Calculated properties

Ga_As near the Al2O3/cation-terminated In0.5Ga0.5As(001) interface, 4.7 Å into the In0.5Ga0.5As from interface 2, the lower cation-terminated (001) face of In0.5Ga0.5As against Al2O3, at a site bonded to 2 Ga + 2 In; HISS (remark: one site in one model; shallow levels aren't counted); thermodynamically stable charge state for EF at the In0.5Ga0.5As valence band maximum 1 e; charge state with the lowest formation energy for EF at the CBM of In0.5Ga0.5As -1 e